Calculated properties

Calculations on Nb5Se2 in I4/mmm with GFN1-xTB (tight binding) (remark: doubtful: it relaxed to a cell whose proportions differ from the given one's by over 8%; without LO-TO splitting) yield a highest zone-center phonon of 182 cm⁻¹. With PBEsol, we obtain for LaNbB4 in P6/mmm (remark: without LO-TO splitting) a highest zone-center phonon of 765 cm⁻¹. Calculations on Li2HgSiSeTe3 in P1 with PET-OMAD-S (machine-learned potential) (remark: without LO-TO splitting) yield a highest zone-center phonon of 428 cm⁻¹. Calculations on Pd4NiAgSn2 in Pmmm with SevenNet-0 (machine-learned potential) (remark: without LO-TO splitting) yield a highest zone-center phonon of 167 cm⁻¹. Calculations on FeCo4Pd in P6/mmm with EAM (force field) (remark: without LO-TO splitting) yield a highest zone-center phonon of 294 cm⁻¹. With PBEsol, we obtain for Tl3MnCl5 in I4/mcm (remark: without LO-TO splitting) a highest zone-center phonon of 298 cm⁻¹. Calculations on CoIn2S4 in I-4 with MACE-MPA-0 (machine-learned potential) (remark: without LO-TO splitting) yield a highest zone-center phonon of 292 cm⁻¹. With PBEsol, we obtain for Zn4SSe2Te in P-4m2 (remark: without LO-TO splitting) a highest zone-center phonon of 285 cm⁻¹.